DFT results

| compound | symmetry | case | method | remark | result |
|---|---|---|---|---|---|
| K₂ScBiTe₄ | #10 | - | DFT-PBEsol | - | formation energy per atom -0.9 eV atom⁻¹ |
| Mn₅S₄Se | #8 | - | DFT-HSE06 | not the ground state | calculated VBM–CBM gap 1.9 eV |
| CsKPbF₆ | #156 | - | DFT (LDA) | - | calculated VBM–CBM gap 3.5 eV |
| Ca₃Ga₂P₄ | #15 | - | DFT (LDA) | - | V/N 21 Å3/atom |
| CsNa₂H₃ | #71 | - | DFT (LDA) | - | low-frequency dielectric constant 9 |
| Cs2NaInBr4 | P2/m | - | DFT-PBEsol | - | electron effective mass m* 0.57 m₀ |
| SrW₂O₆ | #12 | under biaxial strain of -1% in the (001) plane | BLYP | - | V/N 15 Å3/atom |
| Y₂ZnFe₃ | #166 | - | DFT-r2SCAN | doubtful | lowest optical-branch frequency at the BZ center (negative for an imaginary mode) 99.67 cm^-1 |
| WRu₂Ni | #123 | - | r2SCAN-L | - | density of states within about 0.4 eV of the Fermi energy 0.711 states/eV per atom |
| CaGa2SiN4 | I-42m | at 3 GPa | DFT-r2SCAN | - | ΔV/V0 -2.056 % |
| diindium trioxide | #60 | under biaxial strain of +1.5% in the (010) plane | DFT-r2SCAN | - | energy difference ΔE with respect to the unstrained lattice 5.012 meV per atom; ⟨σ∥⟩ (tension positive) 4.252 GPa |
| Al3GaP2Sb2 | C2 | - | PET-OMAD-S+D3(BJ) (machine-learned potential) | - | V/N 23 Å3/atom |